{"compound": "gallium zinc oxide (amorphous, 1 Ga per 2 Zn)", "system": "O atom (bonded to 1 Ga and 2 Zn at 1.82 to 1.92 Å), pristine structure from quench run 2", "method": "r2SCAN", "remark": "such values missed their lab check; a learned potential made the glass; the sign means little, as η is near 1", "¹⁷O NMR quadrupolar coupling parameter C_Q [MHz]": 5.55, "η (EFG)": 0.97}